DFT results

* hexagonal WN2 (P6422, hexagonal): r2SCAN, without spin-orbit coupling, averaged at 300 K, over all directions direction-averaged hole mass 0.89 m_e
* perite (PbBiO2Cl): r2SCAN+rVV10, averaged at 300 K direction-averaged hole mass 1.93 m_e
* rhombohedral ZnSiF6 (R-3, rhombohedral): r2SCAN+rVV10, averaged at 300 K direction-averaged hole mass 4.41 m_e
* orthorhombic KY2AgS4 (Cmcm, orthorhombic): r2SCAN+rVV10, without spin-orbit coupling, averaged at 300 K, over all directions direction-averaged hole mass 0.85 m_e
* rhombohedral Ag24OS7F8 (R3, rhombohedral): r2SCAN, without spin-orbit coupling, averaged at 300 K, over all directions direction-averaged hole mass 2.03 m_e
* orthorhombic BiNbO4: r2SCAN+rVV10, averaged at 300 K direction-averaged hole mass 3.56 m_e
* tetragonal Mg2SnGeP4 (I-4, tetragonal): r2SCAN+rVV10, averaged at 300 K direction-averaged hole mass 0.61 m_e
* InGa2AlO6 (C2/c): r2SCAN, averaged at 300 K, over all directions direction-averaged hole mass 2.29 m_e